Calculated properties

nickel platinum boride Ni6PtB3 [P21/m] by DFT (r2SCAN) → interband imaginary permittivity ε″ at 0.5 eV 84, interband imaginary permittivity ε″ at 0.75 eV 61, interband imaginary permittivity ε″ at 1 eV 43, interband imaginary permittivity ε″ at 1.25 eV 33, interband imaginary permittivity ε″ at 1.5 eV 28, interband imaginary permittivity ε″ at 2 eV 20
MnBe12 intermetallic [I4/mmm] by DFT (r2SCAN) → λ at the reflectance dip 540 nm, R_min at the reflectivity dip 46 %
La3Rh3Sn intermetallic [Cmcm] by DFT (r2SCAN) → density of states at the Fermi energy 0.84 per eV per atom
Ca1 Mn2 O8 P2 [C2/c] by r2SCAN+U → E above hull 5 meV per atom, ρ_calc 3.40 g/cm^3
lanthanum gold indium germanide La3AuIn3Ge2 [P-62m] by DFT (r2SCAN) → density of states at the Fermi energy 0.58 per eV per atom
thorium hafnium sulfide Th8HfS17 [C2/m] by DFT (r2SCAN) → electric field gradient Vzz at Hf -14.2 ×10²¹ V/m², EFG asymmetry (Hf) 0.09, Hf quadrupolar coupling constant CQ (absolute value) 1154 MHz, highest NQR transition frequency for Hf 247 MHz
potassium fluoride KF4 [P4/mbm] by DFT (r2SCAN) → electric field gradient Vzz at K -0.85 ×10²¹ V/m², EFG asymmetry (K) 0.80, K quadrupolar coupling constant CQ (absolute value) 1.25 MHz, highest NQR transition frequency for K 0.686 MHz
Pt2NiAl [Cmmm] by DFT (r2SCAN) → average Pt Bader charge -1.24 e, average Ni Bader charge 0.32 e, average Al Bader charge 2.16 e
Na2Cd(SO4)2·2H2O [P21/c] by hybrid DFT (HSE06) → theoretical minimum direct band gap 6.30 eV, theoretical Eg (with SOC) 6.15 eV
Sc4Pd2Pt [R-3m] by DFT (r2SCAN) → Sc–Pd nearest-neighbor distance 2.79 Å, Sc–Pt nearest-neighbor distance 2.83 Å
Br1 Cl2 O1 Ta1 [C2/m] by r2SCAN+rVV10 → O quadrupolar coupling constant CQ (absolute value) 0.382 MHz, highest NQR transition frequency for O 0.108 MHz, electric field gradient Vzz at Br 17.6 ×10²¹ V/m², EFG asymmetry (Br) 0.63, Br quadrupolar coupling constant CQ (absolute value) 131 MHz, highest NQR transition frequency for Br 69.9 MHz
plutonium tin antimonide PuSn2Sb [P4/mmm] by r2SCAN+rVV10 → enthalpy of formation -0.49 eV atom⁻¹
niobium ruthenium boride Nb2RuB2 [Immm] by DFT (r2SCAN) → magnetic moment 0.05 μB/atom
Ti2Rh6B [Fm-3m] by DFT (r2SCAN) → Rh–B nearest-neighbor distance 2.02 Å, Ti–Rh nearest-neighbor distance 2.77 Å
mitscherlichite (K2CuCl4·2H2O) by hybrid DFT (HSE06) → theoretical bandgap energy 3.39 eV
ZrRu4Ga3 intermetallic [R-3m] by DFT (r2SCAN) → orbital-resolved DOS at EF for Zr 4d (eV⁻¹ per Zr atom) 0.13, orbital-resolved DOS at EF for Ru 4d (eV⁻¹ per Ru atom) 1.17, orbital-resolved DOS at EF for Ga 4s (eV⁻¹ per Ga atom) 0.025, orbital-resolved DOS at EF for Ga 4p (eV⁻¹ per Ga atom) 0.16